First-principles data

CaNi(AsO4)(OH) (space group P212121) by r2SCAN+U → specific heat cv at 298 K 0.605 J/g·K
NiGe(BO₃)₂ (space group R3̄) by r2SCAN+U → high-frequency edge of the phonon DOS 1407 1/cm, maximum ωLO(Γ) 1407 1/cm, phonon band center 570 1/cm, ΘD from the first moment of the phonon DOS 1094 K, largest gap in the phonon spectrum 272 1/cm, phonon zero-point energy EZP 106.1 meV per atom
HgZnTe2 (space group I-42d), holes by r2SCAN+SOC (remark: The undoped crystal's own electrons and holes change the coefficient by 10 μV/K or more up to 10¹⁸ per cm³ at 600 K and up to 10¹⁹ at 900 K, and the second set's often at heavier doping and lower temperature too. Those values, of which some even have their sign reversed, hang on the gap, and on giving electrons and holes the same relaxation time. r2SCAN usually makes a gap too narrow. HSE06 gives these bands a gap of 0.79 eV) → thermoelectric power (TEP) at 300 K with doping of 1e+18 per cubic centimetre 442 μV/K, thermoelectric power (TEP) at 300 K with doping of 1e+19 per cubic centimetre 250 μV/K, thermoelectric power (TEP) at 300 K with doping of 1e+20 per cubic centimetre 92 μV/K, thermoelectric power (TEP) at 300 K with doping of 1e+21 per cubic centimetre 27 μV/K
Cd2Sn2SbP3 (space group C2) by r2SCAN+rVV10 and r2SCAN (remark: signs depend on the cell's orientation) → piezoelectric charge coefficient d34 -0.9 pC/N, piezoelectric charge coefficient d36 -1.4 pC/N
ZnGaAlTe₃Se (space group P1) by r2SCAN+rVV10 and r2SCAN (remark: signs depend on the cell's orientation) → piezoelectric modulus e21 0.00 C m⁻², piezoelectric modulus e22 0.03 C m⁻², piezoelectric modulus e23 0.02 C m⁻², piezoelectric modulus e24 0.00 C m⁻², piezoelectric modulus e25 -0.05 C m⁻², piezoelectric modulus e26 -0.01 C m⁻²
WC-type NbN by DFT-r2SCAN → per-axis rms displacement of Nb atoms from equilibrium at 298 K 0.039 angstrom, per-axis rms displacement of N atoms from equilibrium at 298 K 0.056 angstrom
Na₂CaP₄O₁₂ (space group P4/nbm), electron transport by HSE06+SOC → thermoelectric power (TEP) at 300 K with doping of 1e+18 per cubic centimetre -406 μV/K, thermoelectric power (TEP) at 300 K with doping of 1e+19 per cubic centimetre -215 μV/K, thermoelectric power (TEP) at 300 K with doping of 1e+20 per cubic centimetre -69 μV/K
AuInS2 (space group R-3m), at 300 K by DFT-r2SCAN → median group velocity of heat-carrying phonons along the direction of highest thermal conductivity 2.2 km/s, median lifetime of phonons carrying heat along the best-conducting direction 43 ps
Ba2ZnOsO6 (space group Fm-3m) by DFT-r2SCAN → net magnetization 0.20 μB/atom
Ta3SBr7 (space group Cm), holes by HSE06+SOC (remark: The holes are so heavy that they may hop rather than move in bands, which the calculation assumes) → thermoelectric power (TEP) at 600 K with doping of 1e+18 per cubic centimetre 781 μV/K, thermoelectric power (TEP) at 600 K with doping of 1e+19 per cubic centimetre 583 μV/K, thermoelectric power (TEP) at 600 K with doping of 1e+20 per cubic centimetre 384 μV/K, thermoelectric power (TEP) at 600 K with doping of 1e+21 per cubic centimetre 180 μV/K
KAgF₄ (space group I4/mcm) by DFT-r2SCAN → high-frequency edge of the phonon DOS 630 1/cm, maximum ωLO(Γ) 630 1/cm, phonon band center 240 1/cm, ΘD from the first moment of the phonon DOS 461 K, largest gap in the phonon spectrum 201 1/cm, phonon zero-point energy EZP 44.7 meV per atom
YCrO4 (space group I41/a) by r2SCAN+U → per-axis rms displacement of Y atoms from equilibrium at 0 K 0.036 angstrom, per-axis rms displacement of Cr atoms from equilibrium at 0 K 0.037 angstrom, per-axis rms displacement of O atoms from equilibrium at 0 K 0.057 angstrom
Mg3CdTe4 (space group P-4m2) by r2SCAN+rVV10 and r2SCAN → peak electromechanical coupling k² of the shear thickness mode 1.4 %, maximum e31,f 0.15 C m⁻², (e31,f²/ε)_max 0.3 GPa
AgInS2 (space group Pna21) by DFT-r2SCAN → electronic contribution to the dielectric constant 6.42, ionic dielectric constant 2.97, refractive index n 2.53, birefringence 0.039, optical reflectivity at photon energies below Eg 0.188, electronic polarisability 15.2 Å³ per formula unit; vs experiment: AgInS2 (chalcopyrite, I-42d): refractive index = 2.5
CuMgVO₄ (space group Cmcm) by r2SCAN+SOC (remark: The undoped crystal's own electrons and holes change the coefficient by 10 μV/K or more up to 10¹⁸ per cm³ at 900 K, and the second set's often at heavier doping and lower temperature too. Those values hang on the gap, and on giving electrons and holes the same relaxation time. r2SCAN usually makes a gap too narrow. HSE06 gives these bands a gap of 2.62 eV) → undoped electrical conductivity over relaxation time at 600 K 4.4e-05 ×10¹⁸ per Ω m s, undoped electrical conductivity over relaxation time at 900 K 0.0052 ×10¹⁸ per Ω m s
W₅Ge₃ (space group I4/mcm) by DFT-r2SCAN → average phonon frequency of the W atoms 125 1/cm, average phonon frequency of the Ge atoms 210 1/cm